Calculated properties

chromium ditelluride in Pa-3, No. 205 | DFT-PBEsol | density of states within about 0.4 eV of the Fermi level: 0.594 states/eV per atom | largest spin moment on one atom: 2.566 μB
AlVC2 in P3m1, -2% uniaxial strain along [0001] | DFT-PBEsol (remark: doubtful: the average over energy may be far from the value at the Fermi level itself, and can even change the other way) | density of states within about 0.4 eV of the Fermi level: 0.367 states/eV per atom | spin polarisation near the Fermi level: 11.40 %
Ta$_5$MoC$_6$ in C2/m, No. 12 | DFT-r2SCAN | density of states within about 0.4 eV of the Fermi level: 0.332 states/eV per atom
TaW$_3$S$_8$ in Cm, No. 8, (100)-plane biaxial strain: -2% | PBE+D3(BJ) (remark: doubtful) | density of states within about 0.4 eV of the Fermi level: 0.242 states/eV per atom
W2MoVS8 in Pmm2, +2% uniaxial strain along [001] | DFT (LDA) | density of states within about 0.4 eV of the Fermi level: 0.241 states/eV per atom
IrNi$_7$Si$_8$ in Cm, No. 8 | SCAN | density of states within about 0.4 eV of the Fermi level: 0.245 states/eV per atom
SnZr2MoS8 in P3m1 | rev-vdW-DF2 | density of states within about 0.4 eV of the Fermi level: 0.261 states/eV per atom
Zr$_8$Al$_2$C$_3$N$_3$ in P-3m1, No. 164 | DFT-PBE | density of states within about 0.4 eV of the Fermi level: 0.382 states/eV per atom
MoCr$_3$O$_8$ in Cmmm, No. 65, P = 6 GPa | DFT-PBE | density of states within about 0.4 eV of the Fermi level: 0.348 states/eV per atom | spin polarisation near the Fermi level: 80.94 % | largest spin moment on one atom: 2.055 μB
TaV$_3$O$_8$ in Amm2, No. 38, +1% [010] uniaxial strain, lateral dimensions fixed | DFT-PBEsol | density of states within about 0.4 eV of the Fermi level: 0.402 states/eV per atom | spin polarisation near the Fermi level: 80.44 % | largest spin moment on one atom: 1.621 μB | energy relative to the unstrained cell: 0.683 meV/atom | uniaxial stress, positive in tension: 2.240 GPa
PtPdNi$_2$Si$_4$ in Pm, No. 6, +2.4% (100) biaxial strain, out-of-plane dimension fixed | DFT-PBE | density of states within about 0.4 eV of the Fermi level: 0.303 states/eV per atom
Ti$_8$Al$_4$CN$_3$ in P-3m1, No. 164, (0001)-plane biaxial strain: +2% | DFT-r2SCAN | density of states within about 0.4 eV of the Fermi level: 0.434 states/eV per atom | energy relative to the unstrained cell: 10.40 meV/atom | mean in-plane stress, positive in tension: 6.331 GPa
TaNb$_2$W$_3$C$_5$ in Cm, No. 8, (010)-plane biaxial strain: -1% | DFT-PBE | density of states within about 0.4 eV of the Fermi level: 0.388 states/eV per atom
VMo$_2$NbO$_8$ in Pmmm, No. 47, P = 12 GPa | DFT-PBEsol (remark: doubtful) | density of states within about 0.4 eV of the Fermi level: 0.525 states/eV per atom
AuAlSb4O12 in P2/m, monoclinic, +1.6% (010) biaxial strain | DFT-r2SCAN (remark: doubtful) | density of states within about 0.4 eV of the Fermi level: 0.089 states/eV per atom
La-123 (La-123) | DFT-PBEsol (remark: doubtful) | density of states within about 0.4 eV of the Fermi level: 0.365 states/eV per atom